At the PET-OMAD-S (machine-learned potential) level, HfSc3 [P-6m2] shows a formation energy per atom of 0.0 eV/atom. At the GGA-PBE level, orthorhombic MgSiO3 [Ibam] shows a formation energy per atom of -2.8 eV/atom. In experiments on MgSiO3 (enstatite, Pbca), the formation enthalpy is -1547.8 kJ/mol (298 K). According to rev-vdW-DF2, orthorhombic MnGeSSe [Pmn21] has a formation energy per atom of -0.3 eV/atom. At the PBE+D3(BJ) level, monoclinic ordered Mg0.5Zn0.5Cl2 [P2/m] shows a formation energy per atom of -1.6 eV/atom. According to SevenNet-0 (machine-learned potential), rhombohedral CaMgPt3O8 [R3m] has a formation energy per atom of -1.3 eV/atom. According to LDA, tetragonal ordered Hf0.5Ti0.5Si0.5Ge0.5O4 [I-4m2] has a formation energy per atom of -3.1 eV/atom. At the PET-OMat-S (machine-learned potential) level, FeCo2Pd [P4mm] shows a formation energy per atom of 0.0 eV/atom. At the PET-OMat-S (machine-learned potential) level, TiSiC2 [P3m1] shows a formation energy per atom of -0.2 eV/atom. At the r²SCAN level, trigonal ordered Zn0.25Cd0.75S0.5Se0.5 [P3m1] (remark: doubtful: it includes the strain energy of another functional's geometry) shows a formation energy per atom of -0.8 eV/atom. According to GGA-PBE, monoclinic LuScAl2O6 [P21/c] (remark: doubtful: it includes the strain energy of another functional's geometry) has a formation energy per atom of -3.1 eV/atom. According to LDA, rhombohedral LiVO2 [R3m] (remark: doubtful) has a formation energy per atom of -2.6 eV/atom. At the r²SCAN level, orthorhombic ZrSnS4 [Cmmm] shows a formation energy per atom of -1.0 eV/atom. According to SevenNet-0 (machine-learned potential), NaAg4P2 [R-3m] has a formation energy per atom of 0.0 eV/atom. According to GGA-PBEsol, alpha-Si3N4 has a formation energy per atom of -1.2 eV/atom. As measured, it has a formation enthalpy of -850.9 kJ/mol (α). At the PET-OMAD-S (machine-learned potential) level, monoclinic ZrSi5Ge6 [C2] shows a formation energy per atom of 0.2 eV/atom. According to LAK, GeBi2Se2Te2 [I-4m2] (remark: doubtful: it includes the strain energy of another functional's geometry) has a formation energy per atom of 0.0 eV/atom. At the SCAN level, trigonal Al3As2Sb [P3m1] shows a formation energy per atom of -0.4 eV/atom. According to PBE+U, orthorhombic RbCoAsO4 [Pna21] has a formation energy per atom of -1.8 eV/atom. At the GGA-PBEsol level, orthorhombic Na2CrO2 [Immm] shows a formation energy per atom of -1.5 eV/atom. According to GGA-PBE, NaW3O9 [P6/mmm] has a formation energy per atom of -2.2 eV/atom. According to GGA-PBE, rhombohedral BiFeO3 [R3c] (remark: not the ground state) has a formation energy per atom of -1.2 eV/atom. At the r²SCAN level, SrCaTi2O6 [Amm2] shows a formation energy per atom of -3.4 eV/atom. According to PW91, monoclinic ordered Ta0.5Nb0.5N [Pm] (remark: doubtful: it includes the strain energy of another functional's geometry) has a formation energy per atom of -1.2 eV/atom. According to PBE+U, monoclinic Gd2NiCu4B4 [C2/m] has a formation energy per atom of -0.2 eV/atom. At the rev-vdW-DF2 level, TaWS4 [P-6m2] shows a formation energy per atom of -1.1 eV/atom. According to LDA, Zr2Pt3S2Se8 [P-3m1] (remark: doubtful: it includes the strain energy of another functional's geometry) has a formation energy per atom of -0.8 eV/atom. According to PET-OMat-S (machine-learned potential), tetragonal PbHgS2 [P-4m2] has a formation energy per atom of -0.2 eV/atom. At the SevenNet-l3i5+D3(BJ) (machine-learned potential) level, Sr2ZrTiO6 [Pmm2] shows a formation energy per atom of -3.2 eV/atom. According to PET-OMAD-S (machine-learned potential), tetragonal SnBiSbSe4 [I-4m2] has a formation energy per atom of -0.3 eV/atom. At the GGA-PBEsol level, SnSi2 [Cm] shows a formation energy per atom of 0.1 eV/atom. At the PET-OMAD-S (machine-learned potential) level, C15 NaPt2 [Fd-3m] shows a formation energy per atom of -0.3 eV/atom. According to LDA, rhombohedral ordered InGa0.5Al0.5O3 [R3] (remark: doubtful: it includes the strain energy of another functional's geometry) has a formation energy per atom of -2.3 eV/atom.